Formula & Space group & Method & Remark & Formation energy [eV/atom] \\
\hline
YHfZr$_2$ & P4/mmm & HSE06 hybrid DFT & - & 0.2 \\
TiTa$_2$Nb$_3$N$_6$ & P3m1 & DFT-LDA & doubtful: it includes the strain energy of another functional's geometry & -1.6 \\
CrFeSe$_2$ & P-4m2 & rVV10 & not the ground state & -0.2 \\
ZrCu$_2$Ge$_2$ & I4/mmm & GGA-PBEsol & - & -0.4 \\
CuPF$_6$ & Fm-3m & PET-MAD-S 1.6 (machine-learned potential) & - & -2.4 \\
Pb$_2$CdSTe$_2$ & P-3m1 & r2SCAN meta-GGA & - & -0.5 \\
ZnGa2SeS3 & Cm & SevenNet-0 (machine-learned potential) & - & -0.7 \\
chalcopyrite MgSiN$_2$ & - & PET-MAD-S 1.6 (machine-learned potential) & - & -1.4 \\